{"formula": "LiNiUSe3", "sg": "P21/m", "xc": "r2SCAN", "Ni 3d PDOS at E_F (states/eV/Ni atom)": 1.23, "U 6d PDOS at E_F (states/eV/U atom)": 0.076, "U 5f PDOS at E_F (states/eV/U atom)": 0.62, "Se 4p PDOS at E_F (states/eV/Se atom)": 0.16}